Computed values

r²SCAN run on amorphous In-Ga-Zn oxide (In:Ga:Zn = 5:1:3), 96 O atoms, defect-free, quenched sample 5 (remark: not checked against measurements; a learned potential made the glass) finished: standard deviation of the initial-state O 1s core-level shift across atoms = 0.36 eV, minimum initial-state ΔBE(O 1s) referenced to the average BE = -1.07 eV, maximum ΔE_B(O 1s) (initial-state, relative to the atoms' mean) = 0.98 eV
r²SCAN run on In-Ga-Zn oxide (amorphous, 1:2:1 metal atomic ratio), 99 O atoms, quenched structure 6, no defects (remark: not checked against measurements; a learned potential made the glass) finished: standard deviation of the initial-state O 1s core-level shift across atoms = 0.37 eV, minimum initial-state ΔBE(O 1s) referenced to the average BE = -0.92 eV, maximum ΔE_B(O 1s) (initial-state, relative to the atoms' mean) = 1.08 eV
r²SCAN run on non-crystalline In-Zn oxide of metal composition In:Zn = 1:2, 84 O atoms, quenched structure 6, no defects (remark: not checked against measurements; a learned potential made the glass) finished: standard deviation of the initial-state O 1s core-level shift across atoms = 0.25 eV, minimum initial-state ΔBE(O 1s) referenced to the average BE = -0.54 eV, maximum ΔE_B(O 1s) (initial-state, relative to the atoms' mean) = 0.61 eV